DFT results

Q: What does r²SCAN give for Sc4Ga2O (P21/m)?
A: The Sc–O nearest-neighbor distance is 2.02 Å and the Sc–Ga nearest-neighbor distance is 2.79 Å.

Task: estimate the r²SCAN result for rhombohedral CuAu4Zn2Sn (R-3m, No. 166).
Answer: intensity reflection coefficient at 450 nm 72 %, intensity reflection coefficient at 550 nm 77 %, intensity reflection coefficient at 633 nm 83 % and intensity reflection coefficient at 650 nm 84 %

Q: What does r²SCAN give for hexagonal Zr3CoNiPdAl3 (P-6, No. 174)?
A: The computed electronic band gap is 0.00 eV.

Task: estimate the r²SCAN result for tetragonal Ti4Pd5Zn (P4/mmm, No. 123).
Answer: reflectance dip wavelength 420 nm and reflectance at the local minimum of the reflection spectrum 45 %

Q: What does r²SCAN + SOC give for monoclinic NiP2 (C2/c)?
A: The valence-band spin-splitting energy is 0.00 meV, the coefficient α of the SOC-induced valence-band spin splitting is 0.00 eV Å, the conduction band spin-splitting energy is 0.00 meV and the k-linear conduction-band spin-splitting coefficient is 0.00 eV Å.

Task: estimate the r²SCAN+rVV10 shifted to the HSE06 gap result for monoclinic TlRuCl6 (C2/c, No. 15).
Answer: n(589 nm) nearly ⊥ bc 2.11, b-axis refractive index at 589 nm 2.40 and 589 nm refractive index for polarization 4° off the c-axis 2.43

Q: What does r²SCAN+rVV10 give for rhombohedral Ta2VSe4S2 (R3m, No. 160)?
A: The volume scaling exponent of the magnetic moment is 0.74 and the bulk modulus is 38.5 GPa.

Task: estimate the r²SCAN result for tetragonal TiTa2Mo3 (P4/mmm, No. 123) (remark: metallic, and in good metals electrons carry most of the heat).
Answer: electronic part of the thermal conductivity at 300 K derived from the electrical resistivity via the W–F law 51 W/m-K, Pugh's ratio B/G 4.86, longitudinal acoustic velocity 4.83 km/s, shear sound velocity 1.94 km/s, Debye sound velocity v_D 2.20 km/s, Debye temperature θ_D 258 K and minimum lattice thermal conductivity κ_min 0.75 W/m-K